Computed values

Within r2SCAN+U, ZrV10O16 [C222] is found to have a density ρ of 4.61 g/cm³ and an energy above the convex hull of competing phases of 98 meV atom⁻¹.